Simulation summary

| crystal | space group | case | method | remark | result |
|---|---|---|---|---|---|
| Al5Mo | P6322, hexagonal | Cu on the Mo site, 1/8 substitution | DFT-PBEsol | - | mean density of states in a window of roughly ±0.4 eV centred on E_F 0.243 states/eV per atom |
| Ru5Pt | P-62m | Au substituting for Ru (next to 3 Pt and 9 Ru), 1 in 30 | DFT-r2SCAN | - | mean density of states in a window of roughly ±0.4 eV centred on E_F 0.948 states/eV per atom |
| MoTi | Pmmn, orthorhombic | neutral Ti-on-Mo antisite defect (8-fold site), calculated in a cell of 32 atoms | r2SCAN+SOC | - | mean density of states in a window of roughly ±0.4 eV centred on E_F 1.004 states/eV per atom |
| CrMo2WN4 | P-6m2, hexagonal | neutral vacant W site, calculated in a cell of 32 atoms | DFT-r2SCAN | - | mean density of states in a window of roughly ±0.4 eV centred on E_F 0.492 states/eV per atom |
| Ga2Pd3Hf | P-3m1, trigonal | neutral vacant Pd site (next to 7 Ga, 1 Hf and 6 Pd), calculated in a cell of 36 atoms | DFT-r2SCAN | - | mean density of states in a window of roughly ±0.4 eV centred on E_F 0.423 states/eV per atom |
| Ba3Ir4In4 | I-42m | neutral Ir vacancy, 33-atom cell | MS0 | - | mean density of states in a window of roughly ±0.4 eV centred on E_F 0.644 states/eV per atom |
| WAl7Co8 | I4/mmm, tetragonal | dopants on nearby sites | r2SCAN+rVV10 | - | mean density of states in a window of roughly ±0.4 eV centred on E_F 0.409 states/eV per atom; spin polarisation of the electronic states near the Fermi level 46.01 %; total spin magnetic moment of the cell 7.998 μ_B; maximum spin magnetic moment on a single atom 0.748 μ_B |
| Mn13Si3 | Pm-3m, cubic | vanadium on the Mn site (site 2 of 4), 1/26 substitution | DFT-PBEsol | doubtful | mean density of states in a window of roughly ±0.4 eV centred on E_F 1.025 states/eV per atom; spin polarisation of the electronic states near the Fermi level 41.46 %; total spin magnetic moment of the cell 9.232 μ_B; maximum spin magnetic moment on a single atom 2.099 μ_B |